Calculated properties

Formula  Symmetry  Case  Method  Result
monoclinic WTa3C4  P2/m, #10  -  GGA-PBE  N(E) within ~0.4 eV of EF 0.346 states/eV per atom; total energy with respect to the C2/m configuration with 46% unlike-atom pairs 3.160 meV atom⁻¹
orthorhombic PdSbI  Pca2_1, #29  (001) plane strained biaxially by -4.5%, remaining dimensions unchanged  rev-vdW-DF2  N(E) within ~0.4 eV of EF 0.521 states/eV per atom; energy difference ΔE with respect to the unstrained lattice 46.06 meV atom⁻¹; ⟨σ∥⟩ (tension positive) -7.110 GPa